When the gas-phase dissociative electron attachment e⁻ + NbCl4(NHtBu) → NbCl3(NHtBu) + Cl⁻ is calculated with r2SCAN-D4//ωB97X-D3(BJ) (remark: not checked against measurements), the thermochemical threshold E_th(0 K) is -0.42 eV. We ran CCSD(T)//ωB97X-D3(BJ) on the gas-phase dissociative electron attachment e⁻ + TiH(vinyl)3 → Ti(vinyl)3 + H⁻ (remark: not checked against measurements; some of this molecule's thresholds have a large triples correction) and found that its thermochemical threshold E_th(0 K) is 1.88 eV. When the gas-phase dissociative electron attachment e⁻ + RhCp(vtms) → Rh(vtms)⁻ + Cp (vtms: vinyltrimethylsilane) is calculated with r2SCAN-D4//ωB97X-D3(BJ) (remark: not checked against measurements), the thermochemical threshold E_th(0 K) is 2.74 eV. We ran CCSD(T)//ωB97X-D3(BJ) on the dissociative attachment process e + ZrCl4(PH3) → Cl + ZrCl3(PH3)⁻ in the gas phase (remark: not checked against measurements) and found that its thermochemical threshold E_th(0 K) is 3.37 eV. When the gas-phase dissociative electron attachment e⁻ + SnMe3(iPr) → SnMe2(iPr) + CH3⁻ is calculated with CCSD(T)//ωB97X-D3(BJ) (remark: not checked against measurements), the thermochemical threshold E_th(0 K) is 2.94 eV. When the gas-phase dissociative ionization e⁻ + RuH(hfac)(CO)2 → RuH(hfac)(CO)⁺ + CO + 2 e⁻ (hfac: hexafluoroacetylacetonato) is calculated with PBE0-D3(BJ)//ωB97X-D3(BJ) (remark: not checked against measurements), the thermochemical threshold E_th(0 K) is 10.96 eV. We ran PBE0-D3(BJ)//ωB97X-D3(BJ) on gas-phase electron-impact dissociation of the THF adduct WOCl4(THF) into the ion pair WOCl3(THF)⁺/Cl⁻ (thf: tetrahydrofuran) (remark: not checked against measurements) and found that its thermochemical threshold E_th(0 K) is 6.45 eV. We ran B2GP-PLYP-D3(BJ)//ωB97X-D3(BJ) on the gas-phase dissociative electron attachment e⁻ + MoO2H(iPr-amd) → MoO2(iPr-amd) + H⁻ (iPr-amd: N,N'-diisopropylacetamidinato) (remark: not checked against measurements) and found that its thermochemical threshold E_th(0 K) is 1.99 eV.